Computed values

compound  space group  case  theory  energy relative to the unstrained cell [meV/atom]  mean in-plane stress, positive in tension [GPa]
MoSiC2  R3m  +2.4% biaxial strain in the (10-10) plane, other dimensions held  PET-MAD-S 1.6 (machine-learned potential)  19.75  11.12